Computed values

compound	space group	case	method	remark	result
polar orthorhombic (Pca21) ZrO2 with Al on 12.5% of the cation sites and compensating vacancies on 3.12% of the O sites	-	ε = +2% (biaxial), (111) film, Zr28Al4O62 SQS supercell, uniform P reversal, oxygen moving across the cation planes via a Pbcm structure	r2SCAN+rVV10	not checked against measurements; the polar phase is strongly distorted	switching barrier 149.0 meV per formula unit; energy of the reversed state relative to the start, with the dopants left in place 14.1 meV per formula unit; spontaneous polarization (half the charge switched along c) 82.4 μC/cm²; spontaneous polarization (normal to the film) 46.4 μC/cm²
fluorinated anatase TiO2(101) with 5.2 terminal and 5.2 bridging F per nm²	-	etch step *TiF + *O + HF(g) + H2O(g) → *TiF-F + *O-H + H2O(g), where F is shared with Ti (HF splitting its H-F bond over TiF and O, with H2O as the proton's relay), at a site with one Ti that starts bonded to O at 1.86, O at 1.93, O at 1.93, O at 1.96, O at 2.00 and F at 1.98 Å, 1.16 nm² cell	HSE06-D3(BJ)//r2SCAN+rVV10	not checked against measurements	co-adsorption energy of both molecules before reaction (negative if bound) -0.68 eV; reaction energy (from the separated reactants to the separated products) 0.69 eV
layered hexagonal GaN co-doped with 8.33 cat% Be and 8.33 cat% Ti, held flat	-	zero stress, one Ga40Be4Ti4N48 special quasirandom structure (SQS)	HSE06 on r2SCAN+rVV10 geometries	this method missed its lab check	calculated band gap (counting any defect levels) 2.8 eV
orthorhombic molybdenum mononitride	Pnma	C trapped at a vacancy of Mo, C coordinated to 1 N, host N in off-lattice positions	DFT (r2SCAN)	-	shortest C-N distance 1.31 Å; distance of C from the nearest ideal N site (a vacated one) 0.14 Å; distance of C from the nearest vacated Mo site 2.3 Å
amorphous In-Ga oxide (In:Ga = 1:2)	-	O atom (neighbours Ga at 1.82 Å (which has 5 O), In at 2.10 Å (5 O), In at 2.21 Å (5 O)), defect-free, quenched sample 8, 1 eV broadening, energy scale calibrated to ZnO's measured peak	LAK with a full core hole on r2SCAN geometries	such values missed their lab check; a learned potential made the glass	onset of the O K-edge absorption (where the cross-section reaches 0.25 Mb) 532.06 eV; centroid of the O K-edge absorption (over 528 to 548 eV) 538.16 eV; peak energy of the O K-edge absorption (1st of 4 peaks) 533.5 eV; peak energy of the O K-edge absorption (2nd of 4 peaks) 535.9 eV; peak energy of the O K-edge absorption (3rd of 4 peaks) 538.4 eV; peak energy of the O K-edge absorption (4th of 4 peaks) 545.8 eV
cubic gallium phosphide	F-43m	Si on Ga's site at the P core of the perfect 60° dislocation, Burgers vector 1/2⟨110⟩, line along ⟨110⟩, glide plane (111), core structure: glide set, with a 5/7 ring and a single period, one defect per 15.4 Å of line	HSE06 on r2SCAN geometries	not checked against measurements	most stable charge state (at the core, Fermi level at mid-gap) 1 e; most stable charge state (in the bulk, Fermi level at mid-gap) 1 e
polar orthorhombic (Pca21) Hf0.5Zr0.5O2 with Ce on 12.5% of the cation sites	-	(111) film at -2% biaxial strain, one quasi-random Hf14Zr14Ce4O64 cell, uniform polarization reversal with the polar and spacer layers swapping roles	r2SCAN+rVV10	-	mean travel of the anions relative to the cations 0.534 Å; effective charge of an anion over its travel -1.95 e
amorphous mixed oxide of indium, gallium and zinc in the atomic proportions 2:1:2	-	O atom (bonded to 1 In, 1 Ga and 2 Zn; 3.11 Å from the defect) at an O vacancy (charge +2; the missing O was bonded to 2 In and 1 Ga; nearest metals Ga at 2.0 Å, In at 2.2 Å, In at 2.5 Å, Ga at 3.3 Å and Zn at 3.6 Å)	DFT (r2SCAN)	such values missed their lab check; a learned potential made the glass; includes a lasting rearrangement of the glass	quadrupole coupling C_Q of ¹⁷O 2.11 MHz; field-gradient asymmetry η 0.80
intact Si–O bond close to the interface of SiO2 on Si0.5Ge0.5(001) strained to the Si lattice	-	0.8 Å into the amorphous SiO2 from interface 1, total charge 0, reaction: Si-O + HF → Si-F + H-O	HISS + transition-state theory with a kT/h prefactor	one path at one site in one model; an end point may not be fully relaxed; not checked against measurements	log10 of the zero-point-corrected forward rate per second (at 125 °C) -8.6; log10 of the zero-point-corrected forward rate per second (at 400 °C) 0.4; log10 of the zero-point-corrected reverse rate per second (at 125 °C) 8.8; log10 of the zero-point-corrected reverse rate per second (at 400 °C) 10.7
α-quartz silica	-	Zr_Si-Na_i pair, charge 0, spin 1/2, about C1 symmetry, nucleus: O with 1 Si at 1.58 Å, 1 Zr at 2.06 Å and 1 Na at 2.14 Å, 2.06 Å from the atom with the most spin	hybrid DFT (HSE06)	this charge is never the stable one	net p spin on the atom (in its PAW sphere) 0.009 electrons
Al(CH3)2Cl adsorbed on Al-terminated RuAl(100) precovered with 1.9 tmm per nm²	-	1.07 nm² cell, tmm: trimethylenemethane	rev-vdW-DF2	this method missed its lab check on clean surfaces	adsorption energy (negative if bound) -1.79 eV; change in adsorption energy from the clean surface (positive if weaker) -0.02 eV
amorphous mixed oxide of indium, gallium and zinc in the atomic proportions 1:1:4	-	Zn atom (bonded to 4 O at 1.93 to 2.09 Å) (the lower in coupling of 2 such), sample 6, generated by quenching, no defect introduced	r2SCAN with semicore states	such values missed their lab check; a learned potential made the glass	quadrupole coupling C_Q of ⁶⁷Zn -20.6 MHz
polar orthorhombic (Pca21) ZrO2 with uncompensated vacancies on 3.12% of the O sites	-	clamped to the polar phase's (001) plane at 0% biaxial strain, in its own lowest orientation, Zr32O62 cell	DFT (r2SCAN)	not checked against measurements	energy relative to the polar Pca21 film 0.0 meV per formula unit
freestanding (111)-oriented monoclinic ZrO2 (P21/c) thin film with a thickness of 6 cation layers	-	no surface passivation, Y incorporated on Zr sites of the second cation layer from the top, 2 per 49 Å² cell along with 1 oxygen vacancy	one-shot HSE06 on r2SCAN+rVV10 orbitals and geometries	not checked against measurements	solution energy (taking up bixbyite Y2O3 and giving off monoclinic ZrO2) 0.065 eV per Y
interstitial H near the interface of amorphous Y2O3 on amorphous SiO2	-	3.8 Å into the amorphous Y2O3 from interface 1, bonded to 1 O at charge +2, bonded to 3 Y at charge -1	DFT (r2SCAN)	one site in one model; a metastable level in HSE06; includes a wider rearrangement of the stack; the H stays a proton, with its electrons on the stack's own atoms; not converged with the cell's size; its depth differs with its charge; the same calculation in HSE06 missed its lab check	transition level above valence band of amorphous Y2O3 (0/-1) 1.30 eV
H-covered 2×2 InN(0001) with adsorbed N adatoms	-	reaction B(C2H5)3(g) + H* → B(C2H5)2* + C2H6(g) (exchange with a surface group; the molecule's C atom bonds to the surface group's H atom, and the rest of the molecule stays on the surface) at a surface N adatom, in-plane supercell area 1.30 nm²	r2SCAN+rVV10	not checked against measurements	activation barrier (from the adsorbed state) 1.87 eV; transition-state energy (relative to the separated reactants) 0.39 eV; reverse barrier (from the adsorbed products) 2.20 eV
V_N near the Al0.5Ga0.5N/GaN(0001) interface, with the Al0.5Ga0.5N pseudomorphic	-	GaN side of interface 2, the N-face (000-1) of GaN facing Al0.5Ga0.5N, 6.1 Å in, 4 Ga neighbours	hybrid DFT (HSE06)	one site in one model; this method missed its lab check	isotropic Ga-69 hyperfine coupling of the atom with the most spin (charge state +2) 76.8 MHz
gas-phase formation of W(CH3)5Cl and Al(CH3)Cl2 from W(CH3)6 and AlCl3 via ligand exchange	-	-	ωB97X-D3(BJ)	-	W-Cl distance (new bond in the first product) 2.32 Å; W-Cl Mayer bond order (new bond in the first product) 1.06; Hirshfeld charge on the W in the first product 0.63 e; Al-C distance (new bond in the second product) 1.93 Å; Al-C Mayer bond order (new bond in the second product) 1.13; Hirshfeld charge on the Al in the second product 0.56 e
clean Ge(100)-p(2×2) with buckled dimers	-	reaction Zr(NMe2)4 → Zr(NMe2)3* + NMe2* (dissociative adsorption), in-plane supercell area 1.28 nm²	RPBE//r2SCAN+rVV10	r2SCAN+rVV10 missed its lab check on barriers; crowded by its periodic images; the saddle may be that of another motion	activation barrier (from the adsorbed state) 0.52 eV; transition-state energy (relative to the separated reactants) 0.36 eV; reverse barrier 0.03 eV
gaseous TeO2Cl	-	name: chlorodioxotellurium	G0W0@ωB97X-D3(BJ)//ωB97X-D3(BJ)	not checked against measurements	binding energy of occupied level 7 (counted from the highest, with levels of like energy grouped) 13.3 eV; binding energy of occupied level 8 (counted from the highest, with levels of like energy grouped) 13.4 eV; binding energy of occupied level 9 (counted from the highest, with levels of like energy grouped) 13.7 eV; binding energy of occupied level 10 (counted from the highest, with levels of like energy grouped) 14.5 eV; binding energy of occupied level 11 (counted from the highest, with levels of like energy grouped) 14.9 eV; binding energy of occupied level 12 (counted from the highest, with levels of like energy grouped) 15.1 eV
V_Si near the Al2O3/Si(001) interface	-	interface 1 (upper (001) face of Si, against Al2O3), 4.6 Å into the Si, site coordinated by 4 Si, EF at VBM of Si, Si reference	hybrid DFT (HSE06)	one site in one model; a nearby site is lower; a lower state of another sort isn't counted; not checked against measurements	formation energy (charge +2) 3.61 eV
NH2/H-terminated AlN(10-10) (one NH2 on each top-layer Al, one H on each top-layer N)	-	Ga atom (bonded to 3 C, and to N of the surface) of intact adsorbed GaMe3, coverage = 1.08/nm2	r2SCAN ΔSCF on r2SCAN+rVV10 geometries	its lab check passed, but had no case like this; its calibration, in a metal, may not carry over	core-level Ga 2p3/2 binding energy (from the vacuum level of the adsorbate-free surface, calibrated to one measured line) 1120.23 eV
amorphous mixed oxide of indium, gallium and zinc in the atomic proportions 2:3:1	-	Ga atom (bonded to 4 O; 3.91 Å from the defect) at interstitial H (charge +1; as a hydroxyl; nearest metals Ga at 2.3 Å, Ga at 2.5 Å, Ga at 2.5 Å, Ga at 2.9 Å and Zn at 3.0 Å)	DFT (r2SCAN)	such values missed their lab check; a learned potential made the glass; includes a lasting rearrangement of the glass	quadrupole coupling C_Q of ⁷¹Ga -16.6 MHz; field-gradient asymmetry η 0.39
gaseous HfCp2F	-	name: bis(cyclopentadienyl)fluorohafnium	G0W0@ωB97X-D3(BJ)//ωB97X-D3(BJ)	not checked against measurements	binding energy of occupied level 7 (counted from the highest, with levels of like energy grouped) 13.1 eV; binding energy of occupied level 8 (counted from the highest, with levels of like energy grouped) 13.2 eV; binding energy of occupied level 9 (counted from the highest, with levels of like energy grouped) 13.3 eV; binding energy of occupied level 10 (counted from the highest, with levels of like energy grouped) 13.5 eV; binding energy of occupied level 11 (counted from the highest, with levels of like energy grouped) 13.9 eV; binding energy of occupied level 12 (counted from the highest, with levels of like energy grouped) 14.0 eV